At the DFT (r2SCAN) level, BaYAg2 in P4/mmm shows a unscreened plasma energy of free electrons of 4.37 eV, a lowest plasmon of 9.57 eV, a sunlight absorbed by an opaque piece of 43 %, a daylight through a 10 nm film of 42 %, a width of hyperbolic range of 0.00 eV and a mean interband ε2 from 800 to 2500 nm of 21.

At the DFT (r2SCAN) level, Y2Ag3Si in Fmmm shows a unscreened plasma energy of free electrons of 3.30 eV, a least unscreened plasma energy over polarisations of 2.64 eV, a lowest plasmon of 12.18 eV, a plasmonic quality −ε1/ε2 at 633 nm of 0.61, a sunlight absorbed by an opaque piece of 40 % and a daylight through a 10 nm film of 40 %.

According to DFT (r2SCAN), FeCo5Ga4 in P4/mmm has a unscreened plasma energy of free electrons of 4.28 eV, a least unscreened plasma energy over polarisations of 2.29 eV, a lowest plasmon of 18.01 eV, a sunlight absorbed by an opaque piece of 46 %, a daylight through a 10 nm film of 22 % and a width of hyperbolic range of 0.00 eV.

According to DFT (r2SCAN), Tm2CdGe2 in P4/mbm has a unscreened plasma energy of free electrons of 3.13 eV, a least unscreened plasma energy over polarisations of 2.90 eV, a lowest plasmon of 15.07 eV, a sunlight absorbed by an opaque piece of 50 %, a daylight through a 10 nm film of 22 % and a width of hyperbolic range of 0.00 eV.

At the DFT (r2SCAN) level, Y2Rh5SiB2 in P4/mbm shows a unscreened plasma energy of free electrons of 3.22 eV, a least unscreened plasma energy over polarisations of 1.43 eV, a lowest plasmon of 13.30 eV, a sunlight absorbed by an opaque piece of 48 %, a daylight through a 10 nm film of 26 % and a width of hyperbolic range of 0.00 eV.

According to DFT (r2SCAN), La3YPt8 in R3m has a unscreened plasma energy of free electrons of 2.82 eV, a least unscreened plasma energy over polarisations of 2.70 eV, a lowest plasmon of 12.18 eV, a plasmonic quality −ε1/ε2 at 633 nm of 0.09, a sunlight absorbed by an opaque piece of 41 % and a daylight through a 10 nm film of 20 %.

At the DFT (r2SCAN) level, TmNi4Au in F-43m shows a unscreened plasma energy of free electrons of 3.30 eV, a plasmonic quality −ε1/ε2 at 633 nm of 0.43, a sunlight absorbed by an opaque piece of 36 %, a daylight through a 10 nm film of 22 % and a mean interband ε2 from 800 to 2500 nm of 49.

At the r2SCAN+rVV10 level, La4O in Pm-3m shows a unscreened plasma energy of free electrons of 4.77 eV, a lowest plasmon of 7.39 eV, a plasmonic quality −ε1/ε2 at 633 nm of 1.0, a sunlight absorbed by an opaque piece of 25 %, a daylight through a 10 nm film of 25 % and a mean interband ε2 from 800 to 2500 nm of 48.

At the DFT (r2SCAN) level, GaAl11 in P6/mmm shows a unscreened plasma energy of free electrons of 9.94 eV, a least unscreened plasma energy over polarisations of 9.81 eV, a lowest plasmon of 15.41 eV, a plasmonic quality −ε1/ε2 at 633 nm of 4.0, a sunlight absorbed by an opaque piece of 6 % and a daylight through a 10 nm film of 8 %.

At the DFT (r2SCAN) level, Sr2Cu3ZnAs4 in P-4m2 shows a unscreened plasma energy of free electrons of 4.42 eV, a least unscreened plasma energy over polarisations of 0.79 eV, a lowest plasmon of 14.57 eV, a sunlight absorbed by an opaque piece of 53 %, a daylight through a 10 nm film of 37 % and a width of hyperbolic range of 1.01 eV.

At the DFT (r2SCAN) level, Pd2Pt3B2 in C2/m shows a unscreened plasma energy of free electrons of 5.12 eV, a least unscreened plasma energy over polarisations of 4.70 eV, a lowest plasmon of 21.68 eV, a plasmonic quality −ε1/ε2 at 633 nm of 0.27, a sunlight absorbed by an opaque piece of 39 % and a daylight through a 10 nm film of 29 %.

According to DFT (r2SCAN), ScAg2Au8 in C2/m has a unscreened plasma energy of free electrons of 4.85 eV, a least unscreened plasma energy over polarisations of 4.53 eV, a plasmonic quality −ε1/ε2 at 633 nm of 0.84, a sunlight absorbed by an opaque piece of 32 %, a daylight through a 10 nm film of 30 % and a width of hyperbolic range of 0.00 eV.

At the DFT (r2SCAN) level, HfNb2Cr8Al in R3m shows a unscreened plasma energy of free electrons of 3.51 eV, a least unscreened plasma energy over polarisations of 3.21 eV, a lowest plasmon of 11.74 eV, a sunlight absorbed by an opaque piece of 37 %, a daylight through a 10 nm film of 10 % and a width of hyperbolic range of 0.00 eV.

According to DFT (r2SCAN), Ti5Mo in P-1 has a unscreened plasma energy of free electrons of 3.16 eV, a least unscreened plasma energy over polarisations of 2.50 eV, a lowest plasmon of 10.25 eV, a plasmonic quality −ε1/ε2 at 633 nm of 0.05, a sunlight absorbed by an opaque piece of 39 % and a daylight through a 10 nm film of 20 %.

According to DFT (r2SCAN), Ba2AuGe3 in Fmmm has a unscreened plasma energy of free electrons of 1.48 eV, a least unscreened plasma energy over polarisations of 1.05 eV, a lowest plasmon of 11.12 eV, a sunlight absorbed by an opaque piece of 56 %, a daylight through a 10 nm film of 33 % and a width of hyperbolic range of 0.00 eV.

At the DFT (r2SCAN) level, ordered Ca2In0.5Al0.5 in C2/c shows a unscreened plasma energy of free electrons of 2.49 eV, a least unscreened plasma energy over polarisations of 0.70 eV, a lowest plasmon of 10.35 eV, a plasmonic quality −ε1/ε2 at 633 nm of 0.89, a sunlight absorbed by an opaque piece of 36 % and a daylight through a 10 nm film of 42 %.

According to r2SCAN+rVV10, BaPtBi in C2/m has a unscreened plasma energy of free electrons of 3.17 eV, a least unscreened plasma energy over polarisations of 0.94 eV, a lowest plasmon of 10.57 eV, a sunlight absorbed by an opaque piece of 55 %, a daylight through a 10 nm film of 38 % and a width of hyperbolic range of 0.53 eV.

According to DFT (r2SCAN), TiNi15Ge4 in P4/mmm has a unscreened plasma energy of free electrons of 1.77 eV, a least unscreened plasma energy over polarisations of 1.41 eV, a lowest plasmon of 17.79 eV, a plasmonic quality −ε1/ε2 at 633 nm of 0.47, a sunlight absorbed by an opaque piece of 34 % and a daylight through a 10 nm film of 18 %.

According to DFT (r2SCAN), ScRuAs in P-62m has a unscreened plasma energy of free electrons of 3.84 eV, a least unscreened plasma energy over polarisations of 1.43 eV, a lowest plasmon of 20.26 eV, a sunlight absorbed by an opaque piece of 48 %, a daylight through a 10 nm film of 24 % and a width of hyperbolic range of 0.78 eV.

At the DFT (r2SCAN) level, Ca3Pt2As3 in Cmcm shows a unscreened plasma energy of free electrons of 2.46 eV, a least unscreened plasma energy over polarisations of 1.11 eV, a lowest plasmon of 14.68 eV, a sunlight absorbed by an opaque piece of 58 %, a daylight through a 10 nm film of 32 % and a width of hyperbolic range of 0.16 eV.

According to DFT (r2SCAN), YRuRh in Imma has a unscreened plasma energy of free electrons of 4.38 eV, a least unscreened plasma energy over polarisations of 3.39 eV, a lowest plasmon of 10.59 eV, a plasmonic quality −ε1/ε2 at 633 nm of 0.35, a sunlight absorbed by an opaque piece of 34 % and a daylight through a 10 nm film of 15 %.

At the DFT (r2SCAN) level, BaIr2Ga9 in P6/mmm shows a unscreened plasma energy of free electrons of 3.14 eV, a least unscreened plasma energy over polarisations of 2.93 eV, a lowest plasmon of 13.83 eV, a sunlight absorbed by an opaque piece of 44 %, a daylight through a 10 nm film of 13 % and a width of hyperbolic range of 0.00 eV.

According to DFT (r2SCAN), Y3Mg3Ag2Zn in P-62m has a unscreened plasma energy of free electrons of 3.69 eV, a least unscreened plasma energy over polarisations of 2.95 eV, a lowest plasmon of 11.48 eV, a plasmonic quality −ε1/ε2 at 633 nm of 0.69, a sunlight absorbed by an opaque piece of 33 % and a daylight through a 10 nm film of 30 %.

According to DFT (r2SCAN), MnPtSi in P-6m2 has a unscreened plasma energy of free electrons of 5.68 eV, a least unscreened plasma energy over polarisations of 5.43 eV, a lowest plasmon of 11.51 eV, a sunlight absorbed by an opaque piece of 45 %, a daylight through a 10 nm film of 25 % and a width of hyperbolic range of 0.00 eV.

According to DFT (r2SCAN), full-Heusler LiIrGa2 has a unscreened plasma energy of free electrons of 7.53 eV, a lowest plasmon of 18.88 eV, a plasmonic quality −ε1/ε2 at 633 nm of 1.0, a sunlight absorbed by an opaque piece of 31 %, a daylight through a 10 nm film of 48 % and a mean interband ε2 from 800 to 2500 nm of 18.

According to DFT (r2SCAN), Ca3La3Si4 in Amm2 has a unscreened plasma energy of free electrons of 1.62 eV, a least unscreened plasma energy over polarisations of 1.15 eV, a lowest plasmon of 12.72 eV, a sunlight absorbed by an opaque piece of 54 %, a daylight through a 10 nm film of 26 % and a width of hyperbolic range of 0.00 eV.

At the DFT (r2SCAN) level, Ca6Tl5Sn in Cmmm shows a unscreened plasma energy of free electrons of 5.39 eV, a least unscreened plasma energy over polarisations of 4.61 eV, a lowest plasmon of 10.67 eV, a plasmonic quality −ε1/ε2 at 633 nm of 1.6, a sunlight absorbed by an opaque piece of 27 % and a daylight through a 10 nm film of 48 %.

According to DFT (r2SCAN), La3Rh2Pd2Ge4 in Immm has a unscreened plasma energy of free electrons of 3.52 eV, a least unscreened plasma energy over polarisations of 2.77 eV, a lowest plasmon of 13.10 eV, a plasmonic quality −ε1/ε2 at 633 nm of 0.15, a sunlight absorbed by an opaque piece of 44 % and a daylight through a 10 nm film of 39 %.

At the DFT (r2SCAN) level, ScZr2Co in Pnma shows a unscreened plasma energy of free electrons of 1.72 eV, a lowest plasmon of 15.44 eV, a plasmonic quality −ε1/ε2 at 633 nm of 0.04, a sunlight absorbed by an opaque piece of 41 %, a daylight through a 10 nm film of 19 % and a width of hyperbolic range of 0.00 eV.

According to DFT (r2SCAN), FePt5 in P-62m has a unscreened plasma energy of free electrons of 5.05 eV, a least unscreened plasma energy over polarisations of 4.94 eV, a plasmonic quality −ε1/ε2 at 633 nm of 0.58, a sunlight absorbed by an opaque piece of 29 %, a daylight through a 10 nm film of 18 % and a width of hyperbolic range of 0.00 eV.

At the DFT (r2SCAN) level, TaAuAl2 in P4/mmm shows a unscreened plasma energy of free electrons of 4.78 eV, a least unscreened plasma energy over polarisations of 4.50 eV, a lowest plasmon of 18.03 eV, a sunlight absorbed by an opaque piece of 49 %, a daylight through a 10 nm film of 29 % and a width of hyperbolic range of 0.00 eV.

According to DFT (r2SCAN), RhIrIn2 in Fm-3m has a unscreened plasma energy of free electrons of 4.92 eV, a lowest plasmon of 12.82 eV, a sunlight absorbed by an opaque piece of 46 %, a daylight through a 10 nm film of 30 % and a mean interband ε2 from 800 to 2500 nm of 22.